{"compound": "hexagonal GeO₂", "system": "nitrogen replacing oxygen (NO), spin magnetic moments of 1 and 0 μB in charge states 0 and -1, respectively", "method": "r²SCAN + one-dimensional multiphonon theory with HSE06 coupling", "remark": "from an extrapolated curve; other routes probably dominate; such values missed their lab check badly, and real capture can be far faster", "σ_p (direct multiphonon, 300 K, q = -1) [cm²]": 3e-19}